Simulation summary

According to ωB97M(2)//PBE0-D3(BJ), the gas-phase reaction CH2F2 → CH2F + F has a bond dissociation enthalpy at 298 K of 496.0 kJ/mol. At the ωB97M-V//PBE0-D3(BJ) level, the gas-phase reaction Y(NHtBu)3 → Y(NHtBu)2 + NHtBu (remark: not checked against measurements) shows a bond dissociation enthalpy at 298 K of 391.2 kJ/mol, a Gibbs energy of reaction at 298 K and 1 bar of 329 kJ/mol, a Gibbs energy of reaction at 500 K and 1 bar of 283 kJ/mol and a Gibbs energy of reaction at 700 K and 1 bar of 238 kJ/mol. According to CCSD(T)//PBE0-D3(BJ), the gas-phase reaction Hf(NH2)2(NMe2)2 → Hf(NH2)(NMe2)2 + NH2 (remark: not checked against measurements) has a bond dissociation enthalpy at 298 K of 439.2 kJ/mol. According to PBE0-D3(BJ), the gas-phase reaction Mn(CO)5 → Mn(CO)4 + CO (remark: this method missed its lab check; a ground state's spin is unsure) has a bond dissociation enthalpy at 298 K of 181.1 kJ/mol and a reaction entropy at 298 K and 1 bar of 163 J/(mol K). At the ωB97M(2)//PBE0-D3(BJ) level, the gas-phase reaction InBr3(thf) → InBr3 + THF (thf: tetrahydrofuran) (remark: this method missed its lab check) shows a bond dissociation enthalpy at 298 K of 107.5 kJ/mol. According to ωB97M-V//PBE0-D3(BJ), the gas-phase reaction Ag(hfac) → Ag + hfac (hfac: hexafluoroacetylacetonato) (remark: not checked against measurements) has a bond dissociation enthalpy at 298 K of 295.6 kJ/mol, a Gibbs energy of reaction at 298 K and 1 bar of 253 kJ/mol, a Gibbs energy of reaction at 500 K and 1 bar of 222 kJ/mol and a Gibbs energy of reaction at 700 K and 1 bar of 192 kJ/mol. According to PBE0-D3(BJ), the gas-phase reaction Mn(Me-amd)2 → Mn(Me-amd) + Me-amd (Me-amd: N,N'-dimethylacetamidinato) (remark: not checked against measurements) has a bond dissociation enthalpy at 298 K of 364.9 kJ/mol and a reaction entropy at 298 K and 1 bar of 185 J/(mol K). At the ωB97M-V//PBE0-D3(BJ) level, the gas-phase reaction WF6(PMe3) → WF6 + PMe3 (remark: this method missed its lab check) shows a bond dissociation enthalpy at 298 K of 60.7 kJ/mol, a Gibbs energy of reaction at 298 K and 1 bar of 16 kJ/mol, a Gibbs energy of reaction at 500 K and 1 bar of -16 kJ/mol and a Gibbs energy of reaction at 700 K and 1 bar of -47 kJ/mol.